First-principles data

Within LAK on r2SCAN geometries, an O atom (bonded to 1 In and 2 Ga; 2.57 Å from the defect) at an O vacancy (charge +2; the missing O was bonded to 3 In; nearest metals In at 2.3 Å, In at 2.5 Å, In at 2.7 Å, Ga at 3.2 Å and Ga at 3.6 Å) in low-density amorphous InGaZnO4 (4.75 g/cm³) (remark: such values missed their lab check; a learned potential made the glass) is found to have a ¹⁷O QCC (C_Q) of 5.17 MHz.